{"formula": "Ca2TlIn3", "sg": "P3m1, #156", "xc": "r²SCAN, for the best-conducting or the mean polarisation", "interband onset energy (interband ε₂ = 1, best-conducting or average polarisation) [eV]": 0.33, "lowest plasmon energy for the most conductive or the average polarisation [eV]": 11.32}
{"formula": "BaPt2Cd2", "sg": "I4/mmm", "xc": "DFT (PBEsol)", "volume [A^3/atom]": 23.1}
{"formula": "WAlB", "sg": "Cmcm", "xc": "PBEsol with the coupling to phonons", "electronic heat capacity coefficient γ_el [mJ/(mol K²)]": 1.73}
{"formula": "MgBeSi", "sg": "P4/nmm, #129", "xc": "DFT (r2SCAN)", "net magnetic moment μ [μB per atom]": 0.00}